We ran r2SCAN on the (110) facet of full-Heusler MgPd$_{2}$Sb (9.1 Å film) and found that its electron work function is 4.28 eV.
When the (0001) facet of MgGa$_{2}$ in P6$_{3}$/mmc, No. 194 (10.2 Å film) is calculated with HISS, the electron work function is 4.60 eV.
We ran r2SCAN+rVV10 on the (010) facet of Na$_{2}$Cu$_{2}$CrTe$_{4}$ in C2/m, No. 12 (7.9 Å film) and found that its electron work function is 4.44 eV.
We ran r2SCAN on the (001) facet of Fe$_{2}$Al$_{3}$ in I4/mmm, No. 139 (7.1 Å film) and found that its electron work function is 3.28 eV.
We ran HSE06 on the (010) facet of Au$_{6}$Ag$_{2}$Ge in Cmmm, No. 65 (14.1 Å film) and found that its electron work function is 4.86 eV.
When the (10$\bar{1}$0) facet of Sr$_{6}$ZnBi$_{2}$ in P$\bar{6}$2m, No. 189 (15.3 Å film) is calculated with r2SCAN, the electron work function is 2.51 eV.
When the (010) facet of Hf$_{3}$BSe$_{3}$ in P2$_{1}$/m, No. 11 (3.6 Å film) is calculated with r2SCAN (remark: doubtful), the electron work function is 4.17 eV.
When the (110) surface of Mg4ZrZn5 in P4/mmm (6.8 Å film) is calculated with r2SCAN+D3(BJ), the electron work function is 3.99 eV.
When the (11-20) surface of Ni2AgCuAl6 in P3m1 (6.2 Å film) is calculated with PBEsol, the electron work function is 4.62 eV.
We ran HSE06 on the (010) facet of Sr$_{2}$AgAl in P2$_{1}$/m, No. 11 (9.3 Å film) and found that its electron work function is 2.83 eV.
When the (001) facet of IrIn$_{2}$O$_{6}$ in Pnnm, No. 58 (13.1 Å film) is calculated with r2SCAN+D3(BJ), the electron work function is 4.96 eV.
We ran r2SCAN+D3(BJ) on the (11$\bar{2}$0) facet of Y$_{2}$SnC in R$\bar{3}$m, No. 166 (7.2 Å film) and found that its electron work function is 2.24 eV.
We ran r2SCAN on the (100) surface of InAu3Sn in Pmmn (7.4 Å film) and found that its electron work function is 4.42 eV.
We ran vdW-DF2 on the (100) facet of Pt$_{4}$CuGa in C2/m, No. 12 (22.0 Å film) and found that its electron work function is 5.52 eV.
We ran HISS on the (100) facet of ZnAl in P4/nmm, No. 129 (4.2 Å film) (remark: doubtful) and found that its electron work function is 4.12 eV.
We ran HSE06 on the (010) facet of Zr$_{2}$ZnSi in Amm2, No. 38 (7.6 Å film) and found that its electron work function is 3.83 eV.
When $\mathrm{Bi_{Se}}$ (site 1 of 3) in a sheet of Hf$_{2}$PtS$_{3}$Se$_{3}$ (1 in 9) is calculated with r2SCAN (remark: doubtful), the electron work function is 5.01 eV.
When the (100) facet of Ta$_{5}$Au in Cmmm, No. 65 (5.1 Å film) is calculated with HISS, the electron work function is 3.95 eV.
When the (11$\bar{2}$0) facet of LaRhCuZn in R3m, No. 160 (4.3 Å film) is calculated with r2SCAN+SOC, the electron work function is 3.81 eV.
We ran LDA on an atomically thin sheet of ordered Zr$_{0.5}$Ti$_{0.5}$SSe in P2/m, No. 10 (1 layer) and found that its electron work function is 5.74 eV.
We ran optB88-vdW on the (11$\bar{2}$0) facet of CoNiCu$_{2}$ in R$\bar{3}$m, No. 166 (4.9 Å film) and found that its electron work function is 4.46 eV.
When the (11$\bar{2}$0) facet of BaLa$_{2}$Pt in R$\bar{3}$m, No. 166 (10.6 Å film) is calculated with HISS, the electron work function is 2.67 eV.
When the (110) facet of MgIr$_{4}$ in I4/m, No. 87 (8.6 Å film) is calculated with HSE06, the electron work function is 5.16 eV.
We ran PBEsol on the (010) facet of InGa$_{2}$Sb$_{3}$ in C222$_{1}$, No. 20 (9.4 Å film) (remark: doubtful: the cells may differ in a second way, such as a distortion that only some of them made, so their differences needn't come from the stated change) and found that its electron work function is 4.20 eV.